Simulation summary

With PBEsol on rescaled r2SCAN geometries, we obtain for F migration by the interstitial mechanism in Ti2AlC (space group P63/mmc) (remark: not checked against measurements) a migration barrier for diffusion in three dimensions (without zero-point energy) of 5.07 eV and a migration barrier for diffusion in three dimensions (with zero-point energy from r2SCAN) of 5.08 eV. With RPBE on rescaled r2SCAN geometries, we obtain for hydrogen hopping between interstitial positions in niobium disilicide (NbSi2) (space group No. 180) (remark: not checked against measurements) a migration barrier for diffusion in three dimensions (without zero-point energy) of 0.49 eV and a migration barrier for diffusion in three dimensions (with zero-point energy from r2SCAN) of 0.46 eV.